Formula  Space group  System  Theory  Result
SbAsSeTe₂  -  sheet, lattice fixed to that of SbScSeTe₂  PBEsol  average nearest-neighbour interatomic distance 2.870 Å; separation of the outermost nuclei along the surface normal 6.740 Å; avg. NN distance at the As site (6 neighbors) 2.825 Å
ordered Hf₀.₂₅Ti₀.₇₅O₂  C2/m  +1.5% uniaxial deformation along [001], cell otherwise fixed  PBE  average nearest-neighbour interatomic distance 1.978 Å; shortest Ti nearest-neighbour distance 1.955 Å; longest center-to-vertex distance in the Ti coordination polyhedron 2.066 Å
BiSbI₆  -  sheet, -0.8% equibiaxial in-plane strain  PBEsol  average nearest-neighbour interatomic distance 3.019 Å; separation of the outermost nuclei along the surface normal 3.588 Å; shortest I nearest-neighbour distance 3.012 Å; longest center-to-vertex distance in the I coordination polyhedron 3.070 Å
ordered HfSe₁.₄Te₀.₆  P3m1  shear strain of +1.12% between the [112̄0] and [0001] directions  PBE+D3(BJ)  average nearest-neighbour interatomic distance 2.707 Å; shortest Hf nearest-neighbour distance 2.651 Å; longest center-to-vertex distance in the Hf coordination polyhedron 2.879 Å